Computed values

Si(100)-2×1 with the dangling bond of every dimer atom saturated by one Cl, etch step (*Si)2(*SiCl)Si• + FNO(g) → (*Si)2(*SiCl)SiF + NO(g) (the dangling bond taking F from FNO), cell area 1.18 nm² by HSE06-D3(BJ)//r²SCAN+rVV10 (remark: this method missed its lab check on barriers; its electronic state is in doubt; no saddle was found; semilocal DFT tends to lower or remove radicals' barriers) -> overall activation energy (maximum energy rise from any state to any later state, desorption included) 0.08 eV
amorphous SiO2 with 4.1 OH per 100 Å² of surface, reaction MoF6 → MoF5* + F* at a full inhibitor layer of ethanol (bound by EtOH + OH* → C2H5O* + H2O; 3.4 per nm²), less one molecule per cell,, surface cell area 1.45 nm² by r²SCAN+rVV10 (remark: not checked against measurements; one patch of a glass that a learned potential made; the slab has a lower form) -> ΔETS (vs. separated reactants) 0.42 eV, activation barrier from the adsorbed state 0.78 eV